Calculated properties

compound & symmetry & system & theory & remark & result \\
\hline
α-In2Se3-type monolayer of GaInSeTe2 with Te-Ga-Se-In-Te stacking from the bottom & - & polar start, lower cation fourfold and upper cation sixfold coordinated, relaxed & PBEsol with spin-orbit coupling & not checked against measurements & Γ-point valence band edge referenced to the upper vacuum level -5.025 eV; E_CBM at Γ w.r.t. the vacuum above the top surface -4.870 eV \\
diamond-cubic Ge & Fd-3m & Cr on Ge's site, at the measured lattice, charge -1, spin 3/2, about C3v symmetry, nucleus: Ge with 4 Ge at 2.42 to 2.45 Å, 4.12 Å from the atom with the most spin, mean of 3 alike & r2SCAN on HSE06 geometries & may be spin-contaminated; sensitive to the k-mesh; rough, as it's sensitive to the k-mesh; the isotropic part lacks core polarization & a_iso(⁷³Ge) -8.92 MHz; ⁷³Ge anisotropic hf coupling A_aniso (A∥ = A_iso + 2A_aniso) -0.23 MHz \\
reaction Co(CH2CHCH2)(CO)3* → Co(CH2CHCH2)(CO)2* + CO* on the Co/Si termination of CoSi(100) precovered by CH3 at 5.1 per nm² & - & periodic surface cell of 1.56 square nanometres & r2SCAN+rVV10//rev-vdW-DF2 & the same calculation in rev-vdW-DF2 missed its lab check on clean surfaces' barriers; the slab's lower magnetic state isn't used; the clean surface's value is doubtful & transition-state energy relative to that on the clean surface, both referenced to the gas phase 1.28 eV \\
a-SiOₓ (x = 1.75, Si40O70 model) & - & reaction Si-Si + H2 → Si-H + H-Si of one molecule with one Si-Si bond, FS, typical 2.35 Å Si–Si bond with attacked Si (3 O, 1 Si) and leaving Si (3 O, 1 Si, angles to the bond 105°, 112°, 116°) & r2SCAN+rVV10 & the glass is a bond-switching model & QTAIM charge of the attacked Si center 3.12 e; Bader charge of the leaving silicon 3.12 e; Bader charge of the molecule's attacking hydrogen -0.65 e; AIM charge on the hydrogen atom being transferred -0.67 e \\
amorphous Ta2O5 with 4.7 OH per nm² & - & surface O atom (bonded to 2 Ta, and to Hf of the adsorbate; 2.9 Å below the adsorbate-free surface's top heavy atom) beside intact adsorbed HfCl4, coverage 0.79 per nm² & HSE06 ΔSCF on r2SCAN+rVV10 geometries & its lab check passed, but had no case like this; one small patch, and a learned potential made the glass; the surface is metastable, as it has a lower form & O 1s binding energy (referenced to the vacuum level of the adsorbate-free surface, calibrated to one measured line) 535.74 eV; O 1s BE shift from the substrate signal 0.42 eV \\
amorphous In-Zn-O with In:Zn = 1:1 & - & Zn atom (bonded to 4 O; 3.73 Å from the defect) at interstitial H (charge -1; as H on metal; nearest metals Zn at 1.6 Å, Zn at 1.6 Å, In at 2.9 Å, In at 2.9 Å and In at 3.2 Å) & LAK on r2SCAN geometries & such values missed their lab check; a learned potential made the glass; usually not the lowest form at this charge; includes a lasting rearrangement of the glass & C_Q(⁶⁷Zn) 11.3 MHz \\
ruthenium aluminide (RuAl) & Pm-3m, no. 221 & Ti_Al + H_i defect complex, CsCl-type structure, 108-site supercell & DFT (r2SCAN) & not checked against measurements; only an order of magnitude, with no vibrational entropy & log10 of the equilibrium association constant K = [XY]/([X][Y]) in dilute solution at 100 °C (pair and free-solute concentrations per host atom) 2.6; log10 of the equilibrium association constant K = [XY]/([X][Y]) in dilute solution at 400 °C (pair and free-solute concentrations per host atom) 1.8 \\
palladium silicide (Pd2Si) & P-62m, no. 189 & chromium diffusion by exchange with a vacancy, on the Pd sublattice, in a pair with one Pd vacancy & RPBE on r2SCAN geometries & not checked against measurements & E_b(solute–vacancy), with E_b > 0 for attraction 0.01 eV \\
amorphous oxide with a metal composition of In:Ga:Zn = 2:3:1 & - & In atom (with a share of the trapped electrons; neighbours O at 2.18, 2.19, 2.23 and 2.24 Å; nearest metal Ga at 2.69 Å; 3.87 Å from the defect) at an O vacancy holding one H (charge -1; as H on metal; the missing O was bonded to 1 In, 1 Ga and 2 Zn; nearest metals Zn at 1.8 Å, Zn at 1.9 Å, Ga at 2.1 Å, In at 2.4 Å and In at 3.4 Å) & DFT (r2SCAN) & not checked against measurements; a learned potential made the glass; metals trap two of the electrons, and in HSE06 such forms are almost never as stable as charge +1; without the cell's charged background, about 0.2 eV higher per unit of positive charge; with the core hole its sign may differ & initial-state chemical shift of the In 1s binding energy from its mean in the defect-free film -0.15 eV; ΔE_B(In 1s, initial state) with respect to the same site in the defect-free cell -0.52 eV \\
amorphous oxide with a metal composition of In:Ga:Zn = 1:2:1 & - & O atom (bonded to 2 Ga and 1 Zn; 2.64 Å from the defect) at an O vacancy holding two H (charge 0; as two H on metals; the missing O was bonded to 2 In, 1 Ga and 1 Zn; nearest metals Zn at 2.1 Å, In at 2.2 Å, Ga at 2.3 Å, In at 2.4 Å and In at 3.3 Å) & LAK on r2SCAN geometries & such values missed their lab check; a learned potential made the glass & oxygen-17 quadrupolar coupling C_Q 5.76 MHz \\
H interstitial near the interfaces of a HfO2/SiO2/Si(001) gate stack & - & 6.5 Å into the Si from interface 1, the upper (001) face of Si against SiO2, bonded to 2 Si at charge +1, bonded to 1 Si at charge -1, Fermi level at the VBM of Si, against H2 molecules & HISS & one site in one model; its depth differs with its charge; not checked against measurements & defect formation energy in charge state -1 2.80 eV \\
pristine aluminum (111) substrate & - & Zr atom (bonded to 3 N and 5 C, and to Al of the surface) of intact adsorbed ZrCp(NMe2)3, at a coverage of 0.91/nm² & r2SCAN on r2SCAN+rVV10 geometries & partly dissociated, with a bond stretched by over 18% & Bader atomic charge q(Zr) in the electronic ground state 2.05 e; Zr Bader charge (core-hole state, incl. hole charge) 1.61 e; extra electrons in the adsorbate's Bader volumes with the core hole relative to the ground state (overestimate of charge transfer) 1.16 \\
copper (Cu) & Fm-3m, no. 225 & random substitution of copper by silver, defect-to-lattice-site ratio 12.0:100 & DFT-PBEsol & - & theoretical density 9.54 g/cm3; ΔV/V_0 vs. the defect-free crystal with equal site count (uncertainty ≥ 0.5 percentage points) 6.5 % \\
cubic yttrium oxide & Ia-3, no. 206 & silicon–germanium defect pair (Si_Y–Ge_Y), lowest-energy structure taken separately for each charge & DFT (r2SCAN) & its two charges lie on unlike sites or axes; not checked against measurements & (0/−2) level relative to the valence band maximum 4.17 eV; pressure coefficient of the energy separation from the VBM up to the (0/-2) level 41 meV/GPa; ∂(E_CBM − ε(0/-2))/∂P -14 meV/GPa \\
α-cristobalite SiO2(101) with 4.9 single silanols per nm² & - & reaction O-H* + FeCp2 → O-Fe(C5H5)* + CpH (first ligand exchange), 1.63 nm² cell & RPBE//r2SCAN+rVV10 & r2SCAN+rVV10 missed its lab check on barriers; a higher saddle may lie on the way; a spin crossing wasn't calculated; a structure isn't fully relaxed; its electronic state is in doubt; the path was followed in a higher electronic state & activation barrier from the adsorbed state 2.58 eV; relative energy of the transition state (zero = separated reactants) 2.80 eV; reverse barrier from the adsorbed products 1.02 eV; overall barrier height, largest energy difference between any state and a later, higher one, counting desorption 2.80 eV \\
gaseous RhHCl & - & name: chlorohydridorhodium & binary-encounter-Bethe (BEB) theory on G0W0 levels//ωB97X-D3(BJ) & not checked against measurements & maximum total electron ionization cross section σ_max 10.7 Å²; electron energy at which the ionization cross section peaks 72 eV \\